bare Rh(111) slab, O atom (in C5O5W; bonded to C and W) of the adsorbed product of the step W(CO)5* → W(CO)4* + CO* (earlier: W(CO)6 dissociates at its bond to CO), coverage 1.01 × 10¹⁴ cm⁻² | PBEsol ΔSCF on r2SCAN+rVV10 geometries (remark: its lab check passed, but had no case like this; the product may have lower forms) | O 1s binding energy (referenced to the Fermi level, calibrated to one measured line): 530.96 eV
gas-phase reaction [In(NEt2)]2 → 2 In(NEt2) | r2SCAN-D4//PBE0-D3(BJ) (remark: not checked against measurements) | dissociation enthalpy at 298 K: 102.6 kJ/mol
a single Ag adatom on bare NiSi(010), in the setting Pnma, whose b is the shortest axis | rev-vdW-DF2 (remark: the same calculation in r2SCAN+rVV10 missed its lab check on metal adatoms; the thin slab distorts; the surface is metastable, as it has a lower form) | ΔE_ads from the free atom (negative = exothermic): -2.784 eV
otherwise H-passivated Si(110) surface, reaction B2H6(g) → BH3* + BH3(g) (dissociative adsorption) at two bonded surface atoms (bare Si and bare Si), surface cell area 1.25 nm² | r2SCAN+rVV10 (remark: the saddle covers only part of the step) | ZPE shift of the forward reaction barrier, from the adsorbed state: -0.06 eV | ΔE_ZPE of the TS with respect to the separated reactants: -0.03 eV
GeF₂I + F⁺ + 2e⁻ channel in the electron ionization of gas-phase GeF₃I | B2GP-PLYP-D3(BJ)//ωB97X-D3(BJ) (remark: not checked against measurements) | thermodynamic threshold energy at 0 K: 22.46 eV
amorphous In-Ga-Zn oxide (In:Ga:Zn = 1:4:1), O atom (bonded to 1 In and 3 Ga at 1.92 to 2.52 Å), defect-free, quenched sample 1 | r2SCAN with semicore states (remark: such values missed their lab check; a learned potential made the glass) | ¹⁷O C_Q: 2.25 MHz
Zn(C₂H₅)_ads on nickel (111) | rev-vdW-DF2 | shortest Zn–Ni bond length between adsorbate and surface: 2.47 angstrom | d(Zn–C) in the adsorbate: 1.97 angstrom | d(C–H) in the adsorbate: 1.10 angstrom | C-C bond length of the adsorbed species: 1.53 angstrom
amorphous In-Zn mixed oxide with a molar In-to-Zn ratio of 1:5, quenched sample no. 2, free of defects | HSE06 ΔSCF on r2SCAN geometries (remark: such values missed their lab check; a learned potential made the glass) | shift in the average binding-energy separation (O 1s minus In 3d) with respect to crystalline In₂O₃: -0.16 eV | shift in the average binding-energy separation (O 1s minus Zn 2p) with respect to crystalline ZnO: -0.43 eV